DFT results

Ga<sub>3</sub>RhSr [I4mm] by GGA-PBEsol => lowest optical phonon frequency at Γ (imaginary shown as negative) 82.37 cm^-1
thoreaulite (SnTa<sub>2</sub>O<sub>6</sub>), point defect Cr<sub>Ta</sub>, 1 in every 8 substituted by r2SCAN+rVV10 (remark: doubtful: it includes the strain energy of another functional's geometry) => energy of substitution 4.91 eV
HCdOF, (010)-cut slab, roughly 11 angstroms thick, using the ordered phase's crystallographic axes, outermost fluorine atoms replaced by bromine by r2SCAN meta-GGA => E<sub>vac</sub> − E<sub>VBM</sub> 6.74 eV
Ga<sub>2</sub>GeSe(110) slab [I-42d], 4.0 Å thick by HISS => calculated energy gap 2.19 eV
Al<sub>4</sub>Cu<sub>2</sub>Ir [Cmmm], point defect Ag<sub>Cu</sub>, x_Ag = 25% by r2SCAN+SOC => N(E) within ~0.4 eV of E<sub>F</sub> 0.215 states/eV per atom
SnTa<sub>5</sub>(010) slab [Cmmm], 20.5 Å thick by HSE06 hybrid DFT => work function φ 5.04 eV
MnCu<sub>4</sub>Te<sub>3</sub>Se [Cm] by PBEsol+DMFT => long-time d-shell moment in the paramagnet (maximum over sites) 3.812 μ_B, largest instantaneous d-electron local moment 3.925 μ_B
Mg3La3Ir2Au [P-62m], (10-10) surface, 19.6 Å film by HISS => N(E) within ~0.2 eV of E<sub>F</sub> 0.514 states/eV per atom
PtCaSi [P2<sub>1</sub>3], point defect Ga<sub>Si</sub>, 1 in every 16 substituted by HSE06 hybrid DFT => N(E) within ~0.4 eV of E<sub>F</sub> 0.222 states/eV per atom
Ga<sub>4</sub>N<sub>2</sub>AsSb [P-4m2], point defect P<sub>Sb</sub>, 1 in every 4 substituted by DFT-LDA (remark: doubtful: it includes the strain energy of another functional's geometry) => energy of substitution -1.03 eV
Ni<sub>2</sub>CoMn(100) slab [I4/mmm], 6.9 Å thick by PBEsol+DMFT => long-time d-shell moment in the paramagnet (maximum over sites) 3.877 μ_B, largest instantaneous d-electron local moment 3.969 μ_B
Hf3Ir2CuAl3 [P31m] by GGA-PBEsol => N(E) within ~0.4 eV of E<sub>F</sub> 0.359 states/eV per atom
Ni<sub>2</sub>NbSi<sub>2</sub> [I4/mmm], point defect Nb<sub>Ni</sub><sup>0</sup>, 25-atom supercell, referenced to the pure elements by PET-OMat-S (machine-learned potential) => formation energy 2.61 eV
GaAlSeS [P-3m1], neutral Ga-on-Al antisite, 32-atom cell, from the pure elements by HSE06+D3(BJ) (remark: doubtful: it includes the strain energy of another functional's geometry) => formation energy 0.22 eV
ordered Mg<sub>0.5</sub>Cd<sub>0.5</sub>S [Pna2<sub>1</sub>] by GGA-PBEsol => cell volume per atom 23.5 A^3/atom
ordered ScP<sub>0.5</sub>As<sub>0.5</sub>(11-20) slab [P6<sub>3</sub>/mmc], 3.8 Å thick by HSE06 hybrid DFT (remark: doubtful: this k-mesh is coarse for a metal) => electron affinity χ 4.27 eV
Co<sub>3</sub>RhIr<sub>2</sub>(11-20) slab [P3m1], 7.9 Å thick by vdW-DF-C09 => work function φ 4.49 eV
Y6GaAs2Se3 [C2/m], neutral As-on-Se antisite (site 1 of 2), 36-atom cell by r2SCAN meta-GGA => N(E) within ~0.4 eV of E<sub>F</sub> 0.262 states/eV per atom
Ba<sub>6</sub>O<sub>5</sub>F [C2/m] by GGA-PBEsol => Θ<sub>D</sub> (elastic) 288.0 K
Zn<sub>9</sub>Hf<sub>2</sub>La [R-3m], point defect V<sub>Zn</sub><sup>0</sup> (site 2 of 3), 36-atom supercell by GGA-PBEsol => N(E) within ~0.4 eV of E<sub>F</sub> 0.695 states/eV per atom
BiSr<sub>2</sub>F<sub>2</sub>, (101)-cut slab, roughly 8 angstroms thick, using the ordered phase's crystallographic axes, outermost fluorine atoms replaced by chlorine by r2SCAN meta-GGA => N(E) within ~0.2 eV of E<sub>F</sub> 0.291 states/eV per atom
Hf2ZrNbN4 [R-3m], (11-20) surface, 4.7 Å film by r2SCAN meta-GGA => work function φ 3.53 eV
SnPb<sub>2</sub>MgTe<sub>4</sub> [P2/m], point defect Mg<sub>Pb</sub><sup>0</sup> (site 2 of 2), 32-atom supercell by r2SCAN meta-GGA => average outward displacement of the defect's nearest neighbors -0.171 Å, largest displacement magnitude among host-lattice atoms 0.277 Å
NiCeB<sub>4</sub> [I4/mmm], point defect V<sub>Ce</sub><sup>0</sup> (21-fold site), 24-atom supercell by r2SCAN meta-GGA => N(E) within ~0.4 eV of E<sub>F</sub> 0.952 states/eV per atom